First-principles data

According to DFT-PBE, beta-Ge3N4 (space group P63/m) (+1.6% uniaxial strain along [0001]) has an average strain perpendicular to the loading direction of -0.311 %.